[HSE06] cubic Y2O3 (space group Ia-3), (F(O)–F(O)) defect complex, charge -1, spin 1/2, about C1 symmetry, nucleus: O with 4 Y at 2.22 to 2.29 Å, 4.06 Å from the atom with the most spin: principal ¹⁷O hyperfine value (smallest in size) = -9.50 MHz, principal ¹⁷O hyperfine value (middle in size) = -9.78 MHz, principal ¹⁷O hyperfine value (largest in size) = -19.1 MHz, core-polarization part of the isotropic ¹⁷O hyperfine coupling = 2.01 MHz
[HSE06] β-Ga2O3 (space group C2/m), In on Ga's site next to a vacancy of Ga, charge -1, spin 1, on the Ga site with 4 O at a mean 1.84 Å and the Ga site with 6 O at a mean 2.00 Å, about Cs symmetry, nucleus: O with 2 Ga at 1.98 Å, with the most spin: principal ¹⁷O hyperfine value (smallest in size) = 43.2 MHz, principal ¹⁷O hyperfine value (middle in size) = 44.3 MHz, principal ¹⁷O hyperfine value (largest in size) = -159 MHz, core-polarization part of the isotropic ¹⁷O hyperfine coupling = 58.0 MHz
[HSE06] MgO, (N(O)–Li(Mg)) defect complex, charge 0, spin 1, about C2v symmetry, nucleus: O with 6 Mg at 2.09 to 2.13 Å, 2.96 Å from the atom with the most spin, mean of 4 alike: principal ¹⁷O hyperfine value (smallest in size) = 0.48 MHz, principal ¹⁷O hyperfine value (middle in size) = 0.51 MHz, principal ¹⁷O hyperfine value (largest in size) = -7.96 MHz, core-polarization part of the isotropic ¹⁷O hyperfine coupling = 2.11 MHz
[HSE06] sapphire (Al2O3), (Zn(Al)–F(O)) defect complex, charge -1, spin 1/2, about C1 symmetry, nucleus: O with 4 Al at 1.85 to 2.02 Å, 3.1 Å from the atom with the most spin (remark: this charge is never the stable one): principal ¹⁷O hyperfine value (smallest in size) = -107 MHz, principal ¹⁷O hyperfine value (middle in size) = -107 MHz, principal ¹⁷O hyperfine value (largest in size) = -126 MHz, core-polarization part of the isotropic ¹⁷O hyperfine coupling = 3.11 MHz
[HSE06] baddeleyite (ZrO2), (N(O)–C(O)) defect complex, charge +2, spin 1/2, on the O site with 3 Zr at a mean 2.09 Å and the O site with 3 Zr at a mean 2.09 Å, about C1 symmetry, nucleus: O with 3 Zr at 2.08 to 2.18 Å, 2.64 Å from the atom with the most spin: principal ¹⁷O hyperfine value (smallest in size) = 0.83 MHz, principal ¹⁷O hyperfine value (middle in size) = 1.26 MHz, principal ¹⁷O hyperfine value (largest in size) = -5.95 MHz, core-polarization part of the isotropic ¹⁷O hyperfine coupling = 1.71 MHz
[HSE06] bixbyite In2O3 (space group Ia-3), Al on In's site next to N on O's site, charge +2, spin 1/2, on the In site with 6 O at a mean 2.19 Å, about C1 symmetry, nucleus: O with 1 Al at 1.96 Å and 3 In at 2.17 to 2.22 Å, 2.82 Å from the atom with the most spin: principal ¹⁷O hyperfine value (smallest in size) = -5.86 MHz, principal ¹⁷O hyperfine value (middle in size) = -5.90 MHz, principal ¹⁷O hyperfine value (largest in size) = -17.0 MHz, core-polarization part of the isotropic ¹⁷O hyperfine coupling = 2.83 MHz
[HSE06] HfSiO4 (space group I41/amd), Ti on Hf's site next to a vacancy of O, charge -1, spin 1/2, about Cs symmetry, nucleus: O with 1 Si at 1.61 Å, 1 Ti at 2.11 Å and 1 Hf at 2.20 Å, 2.11 Å from the atom with the most spin: principal ¹⁷O hyperfine value (smallest in size) = 1.63 MHz, principal ¹⁷O hyperfine value (middle in size) = 6.38 MHz, principal ¹⁷O hyperfine value (largest in size) = 7.23 MHz, core-polarization part of the isotropic ¹⁷O hyperfine coupling = 0.61 MHz
[HSE06] monoclinic HfO2 (space group P21/c), (V(O)–Sr(Hf)) defect complex, charge +1, spin 1/2, on the O site with 3 Hf at a mean 2.08 Å, about C1 symmetry, nucleus: O with 3 Hf at 2.04 to 2.20 Å, 2.97 Å from the atom with the most spin (remark: this charge is never the stable one): principal ¹⁷O hyperfine value (smallest in size) = 0.29 MHz, principal ¹⁷O hyperfine value (middle in size) = 0.60 MHz, principal ¹⁷O hyperfine value (largest in size) = -9.57 MHz, core-polarization part of the isotropic ¹⁷O hyperfine coupling = 2.71 MHz